Simulation summary

Formula & Space group & System & Method & Result \\
\hline
SnGeBi₄Se₈ & - & ultrathin sheet & PBEsol & avg. NN distance rNN 2.837 Å; thickness t measured between outermost atomic centres 10.37 Å; unit cell dimension a 4.096 Å; length of lattice vector b 7.111 Å; average distance from the Se site to its first coordination shell 2.931 Å \\
cubic MgGdIr₄ & F-43m & on the lattice of MgGdNi4 & PBEsol & avg. NN distance rNN 2.583 Å; mean distance between the iridium site and the 6 closest atoms 2.446 Å \\
HfPtS4 & P2/m & +3% biaxial strain in the (100) plane, other dimensions held & r2SCAN+D3(BJ) & avg. NN distance rNN 2.456 Å; d_min(S–first shell) 2.433 Å; maximum first-shell S–neighbour separation r_max 2.563 Å \\
monoclinic TiNb₂TaC₄ & P2/m & +3.6% uniaxial strain along [010], other dimensions held & r2SCAN & avg. NN distance rNN 2.213 Å; d_min(Ti–first shell) 2.200 Å; maximum first-shell Ti–neighbour separation r_max 2.248 Å \\
GeSb₂S₄ & - & ultrathin sheet, +2.4% uniaxial strain in its plane, at right angles to a shortest lattice vector & rev-vdW-DF2 & avg. NN distance rNN 2.652 Å; thickness t measured between outermost atomic centres 9.961 Å; d_min(S–first shell) 2.502 Å; maximum first-shell S–neighbour separation r_max 2.899 Å; in-plane lateral strain -0.662 % \\
tetragonal HfO₂ & - & +1.5% biaxial strain in the (001) plane, other dimensions held & PBE & avg. NN distance rNN 2.076 Å; d_min(O–first shell) 2.076 Å; maximum first-shell O–neighbour separation r_max 2.076 Å \\
B1 YN & - & -4.5% uniaxial strain along [110], other dimensions held & PBEsol & avg. NN distance rNN 2.374 Å; d_min(N–first shell) 2.374 Å; maximum first-shell N–neighbour separation r_max 2.428 Å \\
monoclinic RuNi₃Ge₃Si & Pm & +2.4% biaxial strain in the (001) plane, other dimensions held & PBEsol & avg. NN distance rNN 2.374 Å; d_min(Ni–first shell) 2.303 Å; maximum first-shell Ni–neighbour separation r_max 2.945 Å \\
MnGaAlS4 & - & sheet, +4.5% uniaxial strain in its plane, at right angles to a shortest lattice vector & PBE & avg. NN distance rNN 2.326 Å; thickness t measured between outermost atomic centres 9.065 Å; d_min(Al–first shell) 2.204 Å; maximum first-shell Al–neighbour separation r_max 2.388 Å; in-plane lateral strain -1.654 % \\
GaAl2P3 & P3m1 & -2.4% biaxial strain in the (0001) plane, other dimensions held & LDA & avg. NN distance rNN 2.306 Å; d_min(Al–first shell) 2.306 Å; maximum first-shell Al–neighbour separation r_max 2.330 Å \\
trigonal ZrMo₃N₄ & P-3m1 & +2.25% shear strain between [1-100] and [0001] & r2SCAN & avg. NN distance rNN 2.167 Å; d_min(Mo–first shell) 2.151 Å; maximum first-shell Mo–neighbour separation r_max 2.224 Å \\
hexagonal TaTiN₂ & P-6 & +1.5% biaxial strain in the (0001) plane, other dimensions held & PBEsol & avg. NN distance rNN 2.070 Å; d_min(Ti–first shell) 2.132 Å; maximum first-shell Ti–neighbour separation r_max 2.140 Å \\
L10 PtZn & - & +1% biaxial strain in the (001) plane, other dimensions held & PBE & avg. NN distance rNN 2.704 Å; d_min(Pt–first shell) 2.704 Å; maximum first-shell Pt–neighbour separation r_max 2.907 Å \\
GaInPSb & Pmm2 & +2% biaxial strain in the (001) plane, other dimensions held & PBE & avg. NN distance rNN 2.596 Å; d_min(Ga–first shell) 2.524 Å; maximum first-shell Ga–neighbour separation r_max 2.692 Å \\
defect chalcopyrite CdIn₂Te₄ & - & on the lattice of CdGa2Te4 & PBE & avg. NN distance rNN 2.800 Å; mean distance between the indium site and the 4 closest atoms 2.803 Å \\
GeSiCSn & P3m1 & +3.6% uniaxial strain along [0001], other dimensions held & PBEsol & avg. NN distance rNN 2.122 Å; d_min(Sn–first shell) 2.270 Å; maximum first-shell Sn–neighbour separation r_max 2.270 Å \\
orthorhombic MgSiAs₂ & Pna2₁ & on the lattice of MgSiP2 & PBEsol & avg. NN distance rNN 2.336 Å; mean distance between the arsenic site and the 4 closest atoms 2.398 Å \\
monoclinic Cr₃Fe₃GaBi & Pm & -4.5% uniaxial strain along [100], other dimensions held & PBEsol & avg. NN distance rNN 2.442 Å; d_min(Fe–first shell) 2.336 Å; maximum first-shell Fe–neighbour separation r_max 2.985 Å \\
trigonal MoGeC₂ & P3m1 & +4.5% uniaxial strain along [0001], other dimensions held & PBEsol & avg. NN distance rNN 2.011 Å; d_min(Mo–first shell) 2.034 Å; maximum first-shell Mo–neighbour separation r_max 2.132 Å \\
tetragonal HfMo₂Si₂ & I4/mmm & on the lattice of HfNi2Si2 & PBE & avg. NN distance rNN 2.327 Å; mean distance between the molybdenum site and the 4 closest atoms 2.337 Å \\
AlCo & P-6m2 & on the lattice of TiCo & PBEsol & avg. NN distance rNN 2.486 Å; mean distance between the aluminum site and the 6 closest atoms 2.486 Å \\
Pb3Si3N8 & Pm & on the lattice of Ge3Si3N8 & PBEsol & avg. NN distance rNN 1.789 Å; mean distance between the lead site and the 4 closest atoms 2.072 Å \\
rhombohedral Nb₆Zn₇ & R-3m & -4.5% biaxial strain in the (0001) plane, other dimensions held & LDA & avg. NN distance rNN 2.486 Å; d_min(Zn–first shell) 2.345 Å; maximum first-shell Zn–neighbour separation r_max 2.861 Å \\
monoclinic ordered Sn₀.₇₅Ge₀.₂₅Se & Pm & +1% biaxial strain in the (001) plane, other dimensions held & r2SCAN+rVV10 & avg. NN distance rNN 2.686 Å; d_min(Sn–first shell) 2.734 Å; maximum first-shell Sn–neighbour separation r_max 2.794 Å \\